r2SCAN meta-GGA predicts that a F<sub>i</sub> center in tetragonal MoSi<sub>2</sub> (I4/mmm) (HF/H<sub>2</sub> atmosphere at 1 bar per gas, in the absence of compound formation) (remark: not checked against measurements) has a log10 of the equilibrium concentration of dissolved F in atoms per host atom at 100 °C of -73.8, a log10 of the equilibrium concentration of dissolved F in atoms per host atom at 400 °C of -42.9 and a log10 of the equilibrium concentration of dissolved F in atoms per host atom at 800 °C of -28.5. PBEsol on rescaled r2SCAN geometries gives interstitial F in Ta2AlC (P63/mmc) (under 1 bar each of HF and H2, if no compound forms) (remark: not checked against measurements) a log10 of the equilibrium concentration of dissolved F in atoms per host atom at 100 °C of -12.5, a log10 of the equilibrium concentration of dissolved F in atoms per host atom at 400 °C of -9.1 and a log10 of the equilibrium concentration of dissolved F in atoms per host atom at 800 °C of -7.3. RPBE on rescaled r2SCAN geometries predicts that interstitial F in NbB2 (P6/mmm) (under 1 bar each of HF and H2, if no compound forms) (remark: not checked against measurements; the real crystal is probably full of vacancies, unlike this ideal one) has a log10 of the equilibrium concentration of dissolved F in atoms per host atom at 100 °C of -92.1, a log10 of the equilibrium concentration of dissolved F in atoms per host atom at 400 °C of -53.3 and a log10 of the equilibrium concentration of dissolved F in atoms per host atom at 800 °C of -35.2. RPBE on rescaled r2SCAN geometries gives a F<sub>i</sub> center in tetragonal Nb<sub>4</sub>N<sub>3</sub> (I4/mmm) (F kicks out one N and occupies its site, HF and H<sub>2</sub> partial pressures of 1 bar each, neglecting compound formation) (remark: not checked against measurements; the lowest interstitial has a host atom off its site, which may take a high barrier to reach) a log10 of the equilibrium concentration of dissolved F in atoms per host atom at 100 °C of -31.0, a log10 of the equilibrium concentration of dissolved F in atoms per host atom at 400 °C of -19.0 and a log10 of the equilibrium concentration of dissolved F in atoms per host atom at 800 °C of -13.4. RPBE on rescaled r2SCAN geometries predicts that a F<sub>i</sub> center in hexagonal MoC (P-6m2) (P_F<sub>2</sub> = 1 bar, solid solution only, compounds not considered) (remark: not checked against measurements) has a log10 of the equilibrium concentration of dissolved F in atoms per host atom at 100 °C of -41.2, a log10 of the equilibrium concentration of dissolved F in atoms per host atom at 400 °C of -24.7 and a log10 of the equilibrium concentration of dissolved F in atoms per host atom at 800 °C of -17.0.